Calculated properties

wurtzite AlN with Ca on 16.7% of the cation sites and Ti on 16.7% of the cation sites ((0001) film at -2% biaxial strain, one quasi-random Al32Ca8Ti8N48 cell, uniform polarization reversal through the layered hexagonal structure) was studied in r²SCAN+rVV10, where its mean anion–cation relative displacement equals 1.242 angstrom and its Z* of an anion averaged over its travel equals -2.96 e.
A platinum substitutional on gallium in ordered Ga<sub>0.75</sub>Al<sub>0.25</sub>P in No. 215 (ordered structure, atoms exchanged with the bulk elements) was studied in HSE (remark: a hybrid suits this metal reservoir poorly; not checked against measurements), where its charge-state -3 formation energy (E<sub>F</sub> at the VB maximum) equals 6.79 eV.
A neutral N atom on Ge's site in chlorine-terminated Ge(110) surface (periodic surface cell, 1.36 nm²) was studied in HSE06-D3(BJ)//r²SCAN+rVV10 (remark: r2SCAN+rVV10 missed its lab check; includes the strain of a crowded layer), where its ΔE<sub>seg</sub> from layer 6 to layer 3, negative when the atom prefers layer 3 equals -0.27 eV, its E<sub>seg</sub>(6→4), negative = favourable equals -0.11 eV and its E<sub>seg</sub>, layer 6 → top layer, with loss of that site's Cl as ½ Cl<sub>2</sub> (negative for favourable segregation) equals -1.08 eV.
Within HSE06//r²SCAN+rVV10, the reaction 1/2 Cl2(g) → Cl(surface) on clean C(100)-(2×1) surface of diamond, with symmetric dimers, after uptake of 11.9 Cl atoms/nm² (1.01 nm^2 surface supercell) (remark: r2SCAN+rVV10 missed its lab check on metals; r2SCAN+rVV10's magnetism here may be an artefact) is found to have a mean energy change of the reaction on going from zero to this coverage of -1.19 eV and a mean reaction energy between 7.9 nm⁻² and this coverage of 0.29 eV.